{"compound": "Hf5Si3", "space_group": "P63/mcm", "system": "compare: mixture", "method": "LDA", "V0 (LDA) [Å3/atom]": 17.56, "LDA formation energy [eV/atom]": -0.804, "lab value": "formation enthalpy -559 kJ/mol (298 K)"}
{"compound": "Sm₂O₂Se", "space_group": "P3̄m1", "method": "derived from HSE06, and from the study of doping limits (r²SCAN+rVV10, against HSE06's band edges)", "energy difference between the n-type and p-type doping limits [eV]": 4.23}
{"compound": "tetragonal gadolinium molybdate", "system": "interstitial Ag atom", "method": "r2SCAN", "V(host + one Ag atom) − V(host) [Å^3]": -2.4, "change in total magnetic moment of the cell on adding one Ag atom [μB]": 0.00}
{"compound": "vacancy-ordered double perovskite cesium hexabromostannate(IV)", "space_group": "Fm3̄m", "method": "the study of doping limits (r²SCAN, against HSE06's band edges)", "n-type pinning energy below the CBM [eV]": -0.71, "EF − EV at the p-type doping limit [eV]": 0.40, "lower of the n-type and p-type doping limits [eV]": -0.71}
{"compound": "SnS₃(001)", "space_group": "P2₁/m", "method": "r²SCAN+rVV10", "remark": "about 0.3 eV more on a face of like energy", "electron affinity χ from a semilocal functional [eV]": 4.35, "semilocal IP [eV]": 4.94}
{"compound": "stannite Cu2CdSiTe4", "space_group": "I-42m", "method": "HSE06", "theoretical Eg (direct) [eV]": 1.32}
{"compound": "Mg₂AgAl(111)", "space_group": "Fm3̄m", "method": "r2SCAN", "E_vac − EF [eV]": 3.68}
{"compound": "Ca4Zn3Si", "space_group": "Pmm2", "method": "r2SCAN", "theoretical VBM–CBM gap [eV]": 0.00}
{"compound": "MAX-phase V₂GeC", "method": "r2SCAN", "theoretical density [g/cc]": 6.60, "energy relative to the most stable decomposition products [meV/atom]": -20, "cohesive energy [eV/atom]": 5.75, "N(EF) [per eV per atom]": 0.62, "lab value": "density 6.49 g/cm³ (theoretical density from lattice parameters)"}
{"compound": "BaCaCu(010)", "space_group": "Cmcm", "method": "r²SCAN+rVV10", "E_surf [J/m²]": 0.38}
{"compound": "zinc-blende BeSe", "space_group": "F-43m", "method": "r2SCAN", "theoretical Eg (direct) [eV]": 5.03, "lab value": "smallest direct gap 5.5 eV (zincblende, direct gap at zone centre)"}
{"compound": "ThPt₂Al₂(112)", "space_group": "P4/nmm", "method": "the study of adsorption in HSE06+D4 (starting from r²SCAN's structures)", "HSE06+D4 adsorption energy of oxygen [eV]": -2.54}